Simulation summary

When K3RhCl6 in P21/c is calculated with DFT-HSE06, the computed smallest direct gap is 3.57 eV.

We ran DFT-r2SCAN on Be<sub>3</sub>BaO<sub>4</sub> in P-62c and found that its computed smallest direct gap is 4.87 eV.

We ran DFT-HSE06 on LuCu3S3 in R-3 and found that its computed smallest direct gap is 2.51 eV. When LuCu3S3 (trigonal, P-3) is measured, the band gap is 1.5 eV (thermal gap from conductivity).

We ran DFT-HSE06 on WUO<sub>6</sub> in Amm2 and found that its computed smallest direct gap is 3.33 eV.